{"formula": "fluorite-structured CoSi2(100)-Si surface with 1 N adatom/cell", "case": "surface cell area 113 Å²", "xc": "r2SCAN meta-GGA", "remark": "not checked against measurements; the bare face reconstructs in this cell; includes a change of the whole surface's reconstruction", "k∥-conserving fraction of electron reflection": 0.61, "interband reflection probability of electrons": 0.30}